DFT-HSE06 run on ordered Cd0.5Mg0.5S in #31 finished: calculated lowest direct band-gap energy E_dir = 3.042 eV
DFT-PBEsol run on GaAlB3N5 in R3m finished: lowest optical-branch frequency at the BZ center (negative for an imaginary mode) = 124.4 cm^-1, mean electronic dielectric constant ε∞ = 5.090, mean long-wavelength refractive index = 2.256, birefringence (ne − no) = 0.018
DFT-r2SCAN run on NiAu4Ag intermetallic in #123, sheared by +4.5% between the [100] and [001] axes finished: N(E) within ~0.2 eV of EF = 0.448 states/eV per atom, strain energy = 4.670 meV/atom, σ_shear = 2.123 GPa
MACE-MPA-0 (machine-learned potential) run on IrPt in R-3m finished: formation energy = 0.08 eV atom⁻¹
DFT-r2SCAN run on La2NiIr intermetallic in #8 finished: mean atomic volume = 28.0 Å^3/atom
DFT-HSE06 run on LaNi2P2 in I4/mmm, at 6 GPa (remark: without LO-TO splitting) finished: highest-frequency Γ mode without LO–TO splitting = 348 cm^-1
r2SCAN+rVV10 run on RuCuAl intermetallic in #69 finished: mean atomic volume = 13.2 Å^3/atom
DFT-r2SCAN run on ScPtGa intermetallic in #187 finished: cell length a = 4.343 Å, c = 3.186 Å, theoretical density = 9.883 g/cm^3, average nearest-neighbor distance = 2.662 Å
DFT-HSE06 run on B2 iron monosilicide, under 12 GPa pressure (remark: doubtful: the average over energy may be far from the value at the Fermi level itself, and can even change the other way) finished: N(E) within ~0.2 eV of EF = 0.060 states/eV per atom
DFT-r2SCAN run on Li2GeSeTe in #11 finished: calculated lowest direct band-gap energy E_dir = 1.479 eV
DFT-PBEsol run on CuAg2Ni3O6 (copper silver nickel oxide) in #12 (remark: doubtful: the cell and its end members may not have kept one structure) finished: enthalpy of mixing ΔH_mix from the C2/m end members CuNiO2 and AgNiO2 = 42.56 meV/atom
DFT-r2SCAN run on La4Mg3Ga intermetallic in #166, +1.5% uniaxial strain parallel to [1-100] finished: cell length a = 5.590 Å, c = 27.16 Å, theoretical density = 4.785 g/cm^3, average nearest-neighbor distance = 3.310 Å, minimum first-shell distance around Mg = 3.305 Å, longest Mg–X distance (X = first-shell neighbor) = 4.065 Å
DFT-r2SCAN run on Y2Ga intermetallic in #140 finished: cell length a = 7.140 Å, c = 6.402 Å, theoretical density = 5.038 g/cm^3, average nearest-neighbor distance = 3.086 Å
r2SCAN-L run on Sr2PdAgP2 (strontium palladium silver phosphide) in #187 finished: N(E) within ~0.2 eV of EF = 0.235 states/eV per atom
MACE-MPA-0+D3(BJ) (machine-learned potential) run on InSbSeTe2 in #12, +2% uniaxial strain parallel to [010] finished: strain energy = 1.557 meV/atom, axial stress under uniaxial loading (tensile positive) = 0.831 GPa
DFT-PBEsol run on Hf2AuC (hafnium gold carbide) in #160, cell parameters taken from Nb2AuC finished: N(E) within ~0.2 eV of EF = 0.780 states/eV per atom, average band velocity magnitude at EF = 3.311 10⁵ m/s, direction-averaged Drude plasma frequency = 4.962 eV, in-plane Drude plasma frequency = 5.690 eV, intraband plasma frequency ωp (E ∥ c) = 3.019 eV, bulk resistivity × MFP, directional mean = 9.125 10⁻¹⁶ Ω m²